First-principles data

CrPt4Pd (Pmmm)
functional: DFT-r2SCAN
density of states within about 0.4 eV of the Fermi level: 1.135 states/eV per atom
spin polarisation near the Fermi level: 36.60 %
highest zone-centre vibration of the computed cell: 268.2 cm⁻¹
largest spin moment on one atom: 3.035 μB